ordered Hf0.75Zr0.25O2 [P1] / DFT (PBEsol) / energy of formation: -3.7 eV/atom
B2 AuZn / revPBE (remark: doubtful: it includes the strain energy of another functional's geometry) / energy of formation: -0.2 eV/atom; vs observed: formation enthalpy -46.1 kJ/mol (298 K)
AgNbO3 [R-3] / DFT (PBEsol) / energy of formation: -1.9 eV/atom
HfTiCN [P4/mmm] / MS2 / energy of formation: -1.4 eV/atom